Simulation summary

Tc replacing Sn (Tc_Sn) in cassiterite (tin(IV) oxide) (charge 0, spin 3/2, about D2h symmetry, nucleus: Sn with 6 O at 2.06 to 2.07 Å, 3.71 Å from the atom with the most spin, mean of 4 alike, the higher in isotropic coupling's size of 2 such) was studied in PBEsol on HSE06 geometries (remark: the isotropic part lacks core polarization), where its isotropic ¹¹⁹Sn hyperfine coupling a equals -52.0 MHz and its axial ¹¹⁹Sn hyperfine coupling b (A∥ = a + 2b) equals -1.50 MHz.